At the vdW-DF-cx level, tetragonal TiSi3S8 (P-4, #81) shows a net moment of 0.00 μB/atom.

According to DFT-r2SCAN, HfVNiRh5 (P4/mmm) has a net moment of 0.00 μB/atom.